DFT results

Mo2S2SeTe, phosphorus at the selenium position in a sheet, sublattice concentration 1/6 by DFT-PBEsol (remark: doubtful) -> electron affinity χ 4.92 eV